First-principles data

We ran MS1 on tetragonal Al2InIr3 [P4/mmm] and found that its density of states within about 0.2 eV of the Fermi level is 0.280 states/eV per atom.